First-principles data

Fm-3m Ir(111) on Pm-3m HfIr3(111) by r²SCAN+rVV10 => work of separation 6.07 J/m², shortest distance across 2.67 Å, contact potential 0.658 eV
R-3c Ga2O3(01-12) on Fd-3m Si(110), fit 2 by r²SCAN+rVV10 => work of separation 2.26 J/m², shortest distance across 1.65 Å, interface dipole -1.09 eV
cubic CuI(100) with a bcc W(110) overlayer by r²SCAN+rVV10 with HSE06 band edges (remark: this method failed a lab check: a barrier's change between two metals on one substrate) => electron barrier 1.98 eV, hole barrier 0.573 eV
cubic Cu3NbSe4(100) with a cubic CoAl(100) overlayer, coincidence cell 2 by r²SCAN+rVV10 with HSE06 band edges (remark: this method failed a lab check: a barrier's change between two metals on one substrate) => electron barrier 0.701 eV, hole barrier 1.45 eV
orthorhombic AgCu2PS4(010) with a fcc Au(110) overlayer by r²SCAN+rVV10 with HSE06 band edges (remark: this method failed a lab check: a barrier's change between two metals on one substrate) => electron barrier 1.54 eV, hole barrier 0.956 eV
Pm-3m LaPd3(100) on P-4m2 InGaSb2(001) [zincblende (100)] by r²SCAN+rVV10 with HSE06 band edges (remark: this method failed a lab check: a barrier's change between two metals on one substrate) => electron barrier 0.206 eV, hole barrier -0.0938 eV
Pnma YScO3(110) on Fm-3m Li2O(111) by r²SCAN+rVV10 with HSE06 band edges => valence offset (film less substrate) -0.858 eV, conduction offset (film less substrate) -1.22 eV
Fm-3m Au(100) on P4/nmm NdSF(001) by r²SCAN+rVV10 (remark: this method failed a lab check: work of separation) => work of separation 0.954 J/m²
PtGe2 on Ge(111) by r2SCAN => interface energy 0.942 J/m²
fcc Au(100) on β-In2S3(001) by r²SCAN+rVV10 => shortest distance across 2.51 Å, interface dipole 0.115 eV
1T-PtTe2(0001) on monoclinic LaNbO4(22-1) by r²SCAN+rVV10 => shortest distance across 2.74 Å, interface dipole 0.0681 eV
I41/amd Zr9S2(110) on Pm-3m LaMg(110) by r²SCAN+rVV10 => work of separation 2.26 J/m², shortest distance across 2.82 Å, contact potential 0.182 eV
ZrGa (space group No. 141), (112) surface by r2SCAN => work function 4.32 eV
rhombohedral Bi(01-12) on hexagonal TaSi2(10-10) by r²SCAN+rVV10 => work of separation 1.62 J/m², shortest distance across 2.75 Å, contact potential 0.0296 eV
Pb3V2O8 (space group No. 166) by r2SCAN => density 7.49 g/cm³, energy above competing phases 22 meV/atom, cohesive energy 5.17 eV/atom
monolayer MgAl2Se4 stacked on monolayer MoSeS by r²SCAN+rVV10 with HSE06 band edges (remark: this method failed a lab check: barrier for holes) => hole barrier from the lower sheet into the upper -0.901 eV
I-42d ZnSnAs2(110) on C2/m MgMoO4(110) by r²SCAN+rVV10 with HSE06 band edges => valence offset (film less substrate) 3.28 eV, conduction offset (film less substrate) -1.20 eV
hexagonal BeO(10-10) with a monoclinic Nb2Se(001) overlayer by r²SCAN+rVV10 with HSE06 band edges (remark: this method failed a lab check: a barrier's change between two metals on one substrate) => electron barrier 4.88 eV, hole barrier 4.71 eV
4H SiC(11-20) with a hexagonal Zr(10-10) overlayer by r²SCAN+rVV10 with HSE06 band edges (remark: this method failed a lab check: a barrier's change between two metals on one substrate) => electron barrier 1.55 eV, hole barrier 1.59 eV
δ-Ni2Si(100) on monoclinic BiVO4(010) by r²SCAN+rVV10 (remark: this method failed a lab check: work of separation) => work of separation 1.45 J/m²
I41/amd Sn(100) on Pmmn Ag3Sn(001) by r²SCAN+rVV10 => work of separation 1.14 J/m², shortest distance across 2.86 Å, contact potential -0.293 eV
wurtzite InSb by r2SCAN => bulk modulus 43 GPa; vs measured: InSb (F-43m): bulk modulus 46.2 GPa
trigonal Cs2PtC2(10-10)/hexagonal ZnO(11-20) stack by r²SCAN+rVV10 with HSE06 band edges => valence offset (film less substrate) 2.85 eV, conduction offset (film less substrate) 1.84 eV
Cl solute in Ag at 750 K by r2SCAN => free energy of segregation to grain boundaries -0.470 eV, segregation energy at the deepest site -0.677 eV, volume added per dissolved atom 6.50 Å³
Pbca PdSe2(001) on Pnma Sr2Sn(001) by r²SCAN+rVV10 => work of separation 1.22 J/m², shortest distance across 2.63 Å, interface dipole 2.20 eV
tetragonal Sn(101) on cubic HfRu(110) by r²SCAN+rVV10 => work of separation 2.80 J/m², shortest distance across 2.80 Å, contact potential -0.449 eV
α-SrTa2O6(001) with an A15 Nb3Te(110) overlayer by r²SCAN+rVV10 with HSE06 band edges (remark: this method failed a lab check: a barrier's change between two metals on one substrate) => electron barrier 0.551 eV, hole barrier 4.25 eV
Sr3GeO (space group No. 62) by DD-r²SCANH with spin-orbit coupling => excess of the least direct gap over the band gap by DD-r2SCANH 0.00 eV
Ba5Nb4O15 (space group P-3m1), (01-13) surface by r2SCAN => surface energy 0.85 J/m²
monoclinic In2Ge2O7(010)/orthorhombic Gd3NbO7(111) stack by r²SCAN+rVV10 with HSE06 band edges (remark: 4f levels left out) => valence offset (film less substrate) -1.97 eV, conduction offset (film less substrate) -2.35 eV
BaMg3Ge2 (space group C2/m) by r2SCAN => bulk modulus 44 GPa
cubic SrTiO3(100) on brownmillerite Ba2In2O5(100) by r²SCAN+rVV10 => work of separation 1.90 J/m², shortest distance across 1.78 Å, interface dipole 0.429 eV